{"compound": "CoFe2Ni3Pt2", "space_group": "P4mm, no. 99", "system": "neutral Ni on the Fe site (NiFe) (next to 4 Co, 4 Ni and 4 Pt), 32-atom cell, from the pure elements", "method": "GGA-PBEsol", "ΔEf [eV]": 0.35}
{"compound": "AuC2SnZr4", "space_group": "P-6m2, no. 187", "system": "neutral missing C atom (VC), 32-atom cell, from the pure elements", "method": "r2SCAN+SOC", "remark": "doubtful: it includes the strain energy of another functional's geometry", "ΔEf [eV]": 2.93}
{"compound": "Cd5Hg2Te7", "space_group": "Cm", "system": "neutral Hg-on-Te antisite (site 6 of 7), 42-atom cell, from the pure elements", "method": "r2SCAN+D3(BJ)-ATM", "remark": "doubtful: it includes the strain energy of another functional's geometry", "ΔEf [eV]": 3.02}
{"compound": "Ba2GeTe5", "space_group": "Cm, no. 8", "system": "neutral missing Te atom (VTe) (site 3 of 4), 32-atom cell, from the pure elements", "method": "vdW-DF", "remark": "doubtful: it includes the strain energy of another functional's geometry", "ΔEf [eV]": -0.15}
{"compound": "InMnRh2", "space_group": "P4/mmm, no. 123", "system": "neutral Rh on the In site (RhIn), under -1% of biaxial strain in the (001) plane, 32-atom cell, from the pure elements", "method": "MACE-MPA-0 (machine-learned potential)", "ΔEf [eV]": 1.23}
{"compound": "Hf4Zr3N7", "space_group": "C2/m", "system": "neutral N vacancy (site 4 of 4), 42-atom cell, from the pure elements", "method": "PET-OMAD-S (machine-learned potential)", "ΔEf [eV]": 3.51}
{"compound": "K2NbO6Ru", "space_group": "Fm-3m, no. 225", "system": "neutral missing K atom (VK), 30-atom cell, from the pure elements", "method": "HSE", "remark": "doubtful: it includes the strain energy of another functional's geometry", "ΔEf [eV]": 3.87}
{"compound": "K2Pd3Se4", "space_group": "Fddd, no. 70", "system": "neutral missing K atom (VK), 36-atom cell, from the pure elements", "method": "MACE-MPA-0 (machine-learned potential)", "ΔEf [eV]": 2.22}
{"compound": "GaPt4Sn", "space_group": "P4/mmm, no. 123", "system": "neutral missing Sn atom (VSn), 24-atom cell, from the pure elements", "method": "GGA-PBEsol", "ΔEf [eV]": 4.20}
{"compound": "As3GaIn4Sb2", "space_group": "Cm, no. 8", "system": "neutral missing Sb atom (VSb) (next to 1 Ga and 3 In), 30-atom cell, from the pure elements", "method": "mBEEF", "remark": "doubtful: it includes the strain energy of another functional's geometry", "ΔEf [eV]": 1.99}
{"compound": "Sc5Si3", "space_group": "P63/mcm, no. 193", "system": "neutral missing Sc atom (VSc) (15-fold site), 32-atom cell, Si-rich", "method": "rVV10", "remark": "doubtful: it includes the strain energy of another functional's geometry", "ΔEf [eV]": 2.16}
{"compound": "BrCl2Cs4H", "space_group": "P2/m, no. 10", "system": "neutral missing Cs atom (VCs) (next to 2 Br, 3 Cl and 1 H), 32-atom cell, from the pure elements", "method": "r²SCAN", "ΔEf [eV]": 3.58}
{"compound": "CoSiV", "space_group": "P-62m, no. 189", "system": "neutral vanadium on the Co site, 27-atom cell, from the pure elements", "method": "GGA-PBEsol", "ΔEf [eV]": 0.41}
{"compound": "Pt2Ag3", "space_group": "P2/m", "system": "neutral Pt vacancy (next to 10 Ag and 2 Pt), 40-atom cell, Ag-rich", "method": "GGA-PBEsol", "ΔEf [eV]": 1.04}
{"compound": "CuMoTiZr", "space_group": "F-43m, no. 216", "system": "neutral Ti on the Mo site (TiMo), 32-atom cell, from the pure elements", "method": "BEEF-vdW", "ΔEf [eV]": 0.49}
{"compound": "FeIn2S4", "space_group": "I-42m, no. 121", "system": "neutral missing Fe atom (VFe), 35-atom cell, from the pure elements", "method": "r²SCAN", "ΔEf [eV]": 1.98}
{"compound": "LuO8Si2Ta", "space_group": "I-4m2, no. 119", "system": "neutral missing Si atom (VSi) (site 2 of 2), 36-atom cell, from the pure elements", "method": "HSE", "ΔEf [eV]": 11.80}
{"compound": "Hg4MgSeTe4", "space_group": "Imm2, no. 44", "system": "neutral missing Te atom (VTe) (site 3 of 4), 30-atom cell, from the pure elements", "method": "r²SCAN", "ΔEf [eV]": 1.81}
{"compound": "BiBrMnS2", "space_group": "C2/m, no. 12", "system": "neutral missing Mn atom (VMn) (next to 4 Br and 2 S), 30-atom cell, from the pure elements", "method": "HSE", "remark": "not the ground state; doubtful: it includes the strain energy of another functional's geometry", "ΔEf [eV]": 4.54}
{"compound": "BiC3Ti4", "space_group": "R-3m, no. 166", "system": "neutral missing Bi atom (VBi), 32-atom cell, from the pure elements", "method": "r2SCAN+SOC", "remark": "doubtful: it includes the strain energy of another functional's geometry", "ΔEf [eV]": -0.28}
{"compound": "As2Na5Rb", "space_group": "Immm, no. 71", "system": "neutral missing As atom (VAs), 32-atom cell, from the pure elements", "method": "r²SCAN", "ΔEf [eV]": 2.67}
{"compound": "Ge2PdSr2", "space_group": "C2/m, no. 12", "system": "neutral missing Ge atom (VGe) (9-fold site), 30-atom cell, from the pure elements", "method": "HSE", "remark": "doubtful: it includes the strain energy of another functional's geometry", "ΔEf [eV]": 1.35}
{"compound": "Hf2Pd4Si4Zr", "space_group": "C2/m, no. 12", "system": "neutral Pd interstitial (Pd_i), 33-atom cell, from the pure elements", "method": "GGA-PBEsol", "ΔEf [eV]": 2.51}
{"compound": "Al3As6GaIn2", "space_group": "P31m, no. 157", "system": "neutral Al on the As site (AlAs) (next to 1 Al, 1 Ga and 2 In), 36-atom cell, from the pure elements", "method": "r2SCAN+rVV10", "remark": "doubtful: it includes the strain energy of another functional's geometry", "ΔEf [eV]": 2.94}